Simulation summary

formula  symmetry  case  method  heat of formation [eV/atom]
BaMgO2  Cmcm  -  DFT (r2SCAN)  -2.79
CsTbSe4  P4/nbm  -  DFT (r2SCAN)  -1.37
Ag16Cd7Ge8WTe8Se24  #1  -  r2SCAN+rVV10  -0.24
Sc24NiZn12N12  Amm2  no spin  DFT (r2SCAN)  -1.21